{"compound": "In₂Zr₄N", "space_group": "I4₁/amd", "method": "r2SCAN", "magnetic moment per atom [μ_B/atom]": 0.00}
{"compound": "InSe", "space_group": "R3m", "method": "HSE06+D3", "magnetic moment per atom [μ_B/atom]": 0.00}
{"compound": "NaSCN", "space_group": "Pnma", "method": "r2SCAN+rVV10", "magnetic moment per atom [μ_B/atom]": 0.00}
{"compound": "Fe2InO4", "space_group": "C2/m", "method": "r2SCAN", "magnetic moment per atom [μ_B/atom]": 0.00}
{"compound": "Bi2P4O13", "space_group": "C2/c", "method": "HSE06", "magnetic moment per atom [μ_B/atom]": 0.00}
{"compound": "face-centered cubic lead", "method": "PBEsol", "magnetic moment per atom [μ_B/atom]": 0.00}
{"compound": "Rh₂DyP₂", "space_group": "P4/nmm", "method": "r2SCAN", "remark": "4f moments left out", "magnetic moment per atom [μ_B/atom]": 0.00}
{"compound": "Sc5Ru6Sn", "space_group": "Cmmm", "method": "r2SCAN", "magnetic moment per atom [μ_B/atom]": 0.00}
{"compound": "Ga₃SiCN₃", "space_group": "Pmn2₁", "method": "HSE06+D3", "magnetic moment per atom [μ_B/atom]": 0.00}
{"compound": "YPtAl5", "space_group": "P4/mmm", "method": "r2SCAN", "magnetic moment per atom [μ_B/atom]": 0.00}
{"compound": "V₄NaO₈", "space_group": "Cm", "method": "HSE06", "magnetic moment per atom [μ_B/atom]": 0.38}
{"compound": "Ba3ZnON2", "space_group": "P4/mmm", "method": "r2SCAN", "magnetic moment per atom [μ_B/atom]": 0.00}
{"compound": "IrSr₃O₆", "space_group": "P2₁/c", "method": "r2SCAN", "magnetic moment per atom [μ_B/atom]": 0.00}
{"compound": "Hf₄DyO₂N₄", "space_group": "Cmcm", "method": "r2SCAN", "remark": "4f moments left out", "magnetic moment per atom [μ_B/atom]": 0.00}
{"compound": "Gd₃NSe₃", "space_group": "Pnma", "method": "r2SCAN", "remark": "the magnetic order is undecided", "magnetic moment per atom [μ_B/atom]": 1.00}
{"compound": "Gd₂Si₄CN₆", "space_group": "P2₁/c", "method": "r2SCAN", "remark": "the magnetic order is undecided", "magnetic moment per atom [μ_B/atom]": 0.00}
{"compound": "YSi2", "space_group": "P6/mmm", "method": "PBEsol", "magnetic moment per atom [μ_B/atom]": 0.00}
{"compound": "Pr₃La", "space_group": "I4/mmm", "method": "r2SCAN", "remark": "4f moments left out", "magnetic moment per atom [μ_B/atom]": 0.00}
{"compound": "NbZrO₄F", "space_group": "P222₁", "method": "r2SCAN", "magnetic moment per atom [μ_B/atom]": 0.00}
{"compound": "P2-sodium cobalt oxide", "space_group": "P6₃/mmc", "method": "r2SCAN", "magnetic moment per atom [μ_B/atom]": 0.00}
{"compound": "Cu₄HfY₂Ge₄", "space_group": "Immm", "method": "r2SCAN", "magnetic moment per atom [μ_B/atom]": 0.00}
{"compound": "Al₂BeSiN₄", "space_group": "Pmn2₁", "method": "r2SCAN", "magnetic moment per atom [μ_B/atom]": 0.00}
{"compound": "GaY₆Te₃S₂", "space_group": "C2/m", "method": "r2SCAN+rVV10", "magnetic moment per atom [μ_B/atom]": 0.00}
{"compound": "Al8Sb7P", "space_group": "F-43m", "method": "HSE06", "magnetic moment per atom [μ_B/atom]": 0.00}
{"compound": "barium magnesium tantalate (Ba₃MgTa₂O₉)", "space_group": "P6₃/mmc", "method": "r2SCAN", "magnetic moment per atom [μ_B/atom]": 0.00}
{"compound": "Al₄Au₄Ba", "space_group": "I4/m", "method": "r2SCAN", "magnetic moment per atom [μ_B/atom]": 0.00}
{"compound": "Bi₃Pd₂Sr₂", "space_group": "Cmcm", "method": "r2SCAN+rVV10", "magnetic moment per atom [μ_B/atom]": 0.00}
{"compound": "HfVO4", "space_group": "C2/m", "method": "r2SCAN", "remark": "the magnetic order is undecided", "magnetic moment per atom [μ_B/atom]": 0.00}
{"compound": "MnAgP₂S₆", "space_group": "C2", "method": "r2SCAN+rVV10", "magnetic moment per atom [μ_B/atom]": 0.00}
{"compound": "Ga₃Se₄", "space_group": "R3̄m", "method": "r2SCAN+rVV10", "magnetic moment per atom [μ_B/atom]": 0.00}
{"compound": "Ga2Se5", "space_group": "C2/m", "method": "optB86b-vdW", "magnetic moment per atom [μ_B/atom]": 0.00}
{"compound": "CoZr₃N", "space_group": "Cmcm", "method": "r2SCAN", "remark": "the magnetic order is undecided", "magnetic moment per atom [μ_B/atom]": 0.16}